Computed values

compound & system & functional & remark & adatom binding energy E$_b$, free-atom reference (positive = bound) [eV] \\
\hline
isolated Ti adatom on H-covered Ru(0001) (1 ML H, fcc sites) & including reactions with the surface & DFT (PBEsol) & the same calculation in r2SCAN+rVV10 missed its lab check; it reacts with the surface, and a lower structure may well be missing & 5.74 \\